Computed values

We ran DFT-HSE06 on AlPaBr₆Cl₂ in Pm and found that its computed band gap is 3.08 eV. We ran DFT-HSE06 on K₂ZrO₂(O₂) in C2/c and found that its computed band gap is 5.36 eV. When Mn₄Ir₅Pd₃ in P4mm is calculated with DFT-r2SCAN, the computed band gap is 0.00 eV. We ran r2SCAN+rVV10 on Bi₂Po in P2₁/m and found that its computed band gap is 0.00 eV.